Computed values

r2SCAN run on RbCuO in Cmcm, #63 finished: formation energy per atom = -1.1 eV/atom
HSE06 run on ordered Na0.5Li0.5AlTe2 in Pc, #7 finished: formation energy per atom = -0.8 eV/atom
r2SCAN run on GdPtGa in Pnma, #62 finished: formation energy per atom = -1.1 eV/atom
r2SCAN+U run on CoO in P6_3/mmc, #194 finished: formation energy per atom = -1.2 eV/atom [measured: CoO (Fm-3m): formation enthalpy -57.5 kcal/mol (291 K)]
r2SCAN run on Pt5Se8 in C2/m, #12 finished: formation energy per atom = -0.3 eV/atom
r2SCAN run on Ba2SnWO6 in Fm-3m, #225 finished: formation energy per atom = -2.5 eV/atom
r2SCAN run on TaVCr in Imma, #74 finished: formation energy per atom = -0.1 eV/atom
PBE run on MgZrCo4 in F-43m, #216 finished: formation energy per atom = -0.2 eV/atom